weberite Na2NiFeF7: calculated and measured properties

Curie-Weiss temperature: calculated: r2SCAN+U -117 K | experiment: -50 K
Net moment: calculated: r2SCAN+U 0.273 μB/atom | experiment: 0.136 μB (saturation moment per atom, weberite type); 0.209 μB (saturation moment per atom, weberite type, single crystal)
Curie temperature: calculated: r2SCAN+U 87 K | experiment: 88 K (weberite)